## the aqueous cleavage of the Si-N bond of Si(NH2)2F-NHSiH3 (a cluster model of silicon nitride) by water (helped by H3PO4), 3 further explicit waters, etchant at 1 mol/L, associative path
ωB97M-V/C-PCM//B3LYP-D4 results
remark: this method missed its lab check
Gibbs energy of the sixth intermediate relative to the separated reactants (adduct, 25 °C): -27.2 kJ/mol
Gibbs energy of the seventh transition state relative to the separated reactants (2 H transfers, 25 °C): -17.4 kJ/mol
Gibbs energy of the seventh intermediate relative to the separated reactants (adduct, 25 °C): -66.9 kJ/mol
Gibbs energy of the eighth transition state relative to the separated reactants (Si-N breaks, 25 °C): -33.5 kJ/mol
Gibbs energy of the product complex relative to the separated reactants (25 °C): -79.1 kJ/mol